Computed values

formula, system, theory, remark, result
pair of neutral Fe and Ta atoms in vacuum, "lowest electronic state found, classical scattering by the repulsive part of the potential, by centre-of-mass energy", scalar-relativistic MP2, "not checked against measurements; less sure, as one determinant describes the pair poorly; far from CCSD(T), as second order isn't enough", transport cross section at 100 eV 3.74 Å²; transport cross section at 300 eV 2.55 Å²
β-Si3N4, "substitutional antimony impurity at the nitrogen site (Sb_N), on the N site with 3 Si neighbours at a mean 1.74 Å, net spin 0 μB at charge +4 and 1 μB at charge +3", hybrid DFT (HSE06), it has rearranged away from the named sites; an unsure charge correction; such values missed their lab check, "Franck–Condon relaxation energy in charge state +4 after a vertical transition from charge state +3 0.85 eV; Huang–Rhys factor in charge state +4, starting from the geometry of charge state +3 26; energy of the effective phonon mode at charge +4, 1D configuration coordinate for the +4/+3 transition 27 meV; Franck–Condon relaxation energy in charge state +3 after a vertical transition from charge state +4 0.89 eV; Huang–Rhys factor in charge state +3, starting from the geometry of charge state +4 26; energy of the effective phonon mode at charge +3, 1D configuration coordinate for the +4/+3 transition 28 meV"